First-principles data

dried amorphous SiO2, with strained, exposed Si and 1.4 free OH per nm², C atom (in C3H8N; bonded to 3 H and N; one of 2 alike) of reacted Hf(NEtMe)4 (split into C6H16HfN2 (on O and Si) and 2 × C3H8N (on Si)), coverage 0.69 per nm²
functional: r2SCAN ΔSCF on r2SCAN+rVV10 geometries
remark: not checked against measurements; one small patch, and a learned potential made the glass; the surface is metastable, as it has a lower form; other products may be lower
C 1s core-level shift (CLS) vs. C bonded to 3 H and N in gas-phase TEMAH, averaged over 4 such atoms: 0.11 eV
initial state contribution to the C 1s XPS shift relative to C bonded to 3 H and N in Hf(NEtMe)4 vapour, mean of 4 such atoms: 0.63 eV
ΔBE_final(C 1s) vs. gas-phase TEMAHf, C with 3 H and N neighbours, mean over 4 such atoms: -0.52 eV